Simulation summary

RPBE on rescaled r2SCAN geometries predicts that a freestanding [110]-oriented nanowire, 0.43 nm in diameter, of zirconium nitride (ZrN) [Fm-3m] (4 atoms per unit cell, composition Zr2N2) (remark: not checked against measurements) has an excess energy over the bulk crystal (0 K) of 1.418 eV/atom and an excess energy per nominal surface area (0 K) of 2.02 J/m². GGA-PBEsol gives a freestanding (111) thin film (t = 2.94 nm) of Pt [Fm-3m] (13 monolayers) (remark: not checked against measurements) an excess energy over the bulk crystal (0 K) of 0.117 eV/atom and an excess energy per nominal surface area (0 K) of 1.84 J/m². PBEsol on rescaled r2SCAN geometries predicts that a freestanding (001) thin film (t = 1.67 nm) of nickel silicide (NiSi) [Pnma] (24 atomic planes, both surfaces ending in Si 0.59 Å above the adjacent Ni plane as cut) (remark: not checked against measurements) has an excess energy over the bulk crystal (0 K) of 0.190 eV/atom and an excess energy per nominal surface area (0 K) of 2.15 J/m². RPBE on rescaled r2SCAN geometries predicts that a freestanding (0001) thin film (t = 2.38 nm) of Os [P63/mmc] (11 monolayers) (remark: not checked against measurements) has an excess energy over the bulk crystal (0 K) of 0.208 eV/atom and an excess energy per nominal surface area (0 K) of 2.77 J/m². RPBE on rescaled r2SCAN geometries gives a freestanding [10-10]-oriented nanowire, 1.19 nm in diameter, of tungsten carbide (WC) [P-6m2] (54 atoms per unit cell, composition W27C27) (remark: not checked against measurements) an excess energy over the bulk crystal (0 K) of 0.865 eV/atom and an excess energy per nominal surface area (0 K) of 3.90 J/m². PBEsol on rescaled r2SCAN geometries predicts that a freestanding [100]-oriented nanowire, 0.46 nm in diameter, of Al3Sc intermetallic [Pm-3m] (4 atoms per unit cell, composition Al3Sc) (remark: not checked against measurements) has an excess energy over the bulk crystal (0 K) of 1.734 eV/atom and an excess energy per nominal surface area (0 K) of 1.89 J/m². r²SCAN gives a freestanding (110) thin film (t = 2.29 nm) of Rh [Fm-3m] (17 monolayers) (remark: not checked against measurements; magnetic here, unlike the bulk, perhaps spuriously) an excess energy over the bulk crystal (0 K) of 0.194 eV/atom and an excess energy per nominal surface area (0 K) of 2.58 J/m². PBEsol on rescaled r2SCAN geometries gives a freestanding (110) thin film (t = 0.21 nm) of IrAl intermetallic [Pm-3m] (thickness of 1 atomic plane) (remark: not checked against measurements) an excess energy over the bulk crystal (0 K) of 1.883 eV/atom and an excess energy per nominal surface area (0 K) of 2.39 J/m². r²SCAN gives a freestanding [001]-oriented nanowire, 0.48 nm in diameter, of nickel silicide (Ni2Si) [Pnma] (12 atoms per unit cell, composition Ni8Si4) (remark: not checked against measurements; magnetic here, unlike the bulk, perhaps spuriously) an excess energy over the bulk crystal (0 K) of 1.309 eV/atom and an excess energy per nominal surface area (0 K) of 2.37 J/m².